Compound, Method, ħω_p (minimum over directions) [eV], Largest principal value of the plasma frequency tensor [eV], r.m.s. velocity on the Fermi surface [10⁵ m/s], ρλ product [10⁻¹⁶ Ω m²], ρλ figure of merit along the optimum axis [10⁻¹⁶ Ω m²], Resistivity–mean free path product along the least favorable axis [10⁻¹⁶ Ω m²]
C54 titanium disilicide, r2SCAN, 5.12, 5.45, 6.53, 12.1, 10.7, 13.8